| formula | space group | theory | tin 5s occupation number per atom | Sn 5s-band center vs. E$_F$ (occupied states) [eV] | tin 5p occupation number per atom | arsenic 4s occupation number per atom | As 4s-band center vs. E$_F$ (occupied states) [eV] | arsenic 4p occupation number per atom |
|---|---|---|---|---|---|---|---|---|
| Sn4As3Se | Cmmm | r²SCAN+rVV10 | 1.6 | -6.65 | 2.0 | 1.7 | -10.93 | 3.6 |